| Compound | Case | Method | Remark | ²⁹Si A-tensor principal component of least magnitude [MHz] | ²⁹Si A-tensor principal component of second-largest magnitude [MHz] | ²⁹Si HF tensor principal value Aii (largest in magnitude) [MHz] |
|---|---|---|---|---|---|---|
| 4H-SiC | Ti dopant on a Si site paired with a S dopant on a C site, 4H polytype, charge 0, spin 1, on the quasi-cubic site of C and the quasi-cubic site of Si, about C3v symmetry, nucleus: Si with 4 C at 1.83 to 1.94 Å, 2.71 Å from the atom with the most spin, mean of 3 alike | HSE06 hybrid DFT | the isotropic part lacks core polarization | -10.4 | -10.5 | -11.8 |